First-principles data

Crystal, Space group, Case, Functional, Result
Ta₂SnSe₄, Imm2, -, DFT (PBEsol), min. optical phonon freq. at Γ (imag. as negative) 40.88 cm^-1
CaYPt₂, Fm-3m, "Ir-for-Pt substitution (IrPt), 1 in 16", HSE06 hybrid DFT, DOS near EF (about ±0.4 eV) 0.358 states/eV per atom